Calculated properties

* Co3Ga3Ge in R-3m, neutral Ga-on-Co antisite, 28-atom cell: r²SCAN+rVV10 density of electronic states g(E) within roughly 0.4 eV on either side of the Fermi level 0.428 states/eV per atom, spin polarization around the Fermi energy -6.48 %, M$_{tot}$ per cell 6.724 μB, maximum atom-resolved spin moment 0.733 μB
* PtTiAl$_3$ in #156: LDA atomic volume 16.7 Å³/atom
* Ag6Al5 in Cm, Ge substituting for Al (next to 4 Ag and 8 Al), 1 in 15: r²SCAN+SOC density of electronic states g(E) within roughly 0.4 eV on either side of the Fermi level 0.298 states/eV per atom
* MgLaNi$_2$Si$_2$ in #164, neutral La vacancy (V$_{\mathrm{La}}$), 24-site supercell: HISS density of electronic states g(E) within roughly 0.4 eV on either side of the Fermi level 0.404 states/eV per atom